## N dangling-bond site backed by two Si with H added, close to the Si₃N₄/polar-Al₀.₂₅Ga₀.₇₅N interfaces, 3.4 Å into the amorphous Si3N4 from interface 2, the N face, (000-1), of Al0.25Ga0.75N against Si3N4
HSE06 hybrid DFT results
remark: one site in one model; a lower structure may be missing; the defect moves or rebonds away from this site; not checked against measurements
binding energy (positive if bound) relative to interstitial H 5.7 Å into the amorphous Si3N4 (Fermi level at the CBM of Al0.25Ga0.75N): -0.34 eV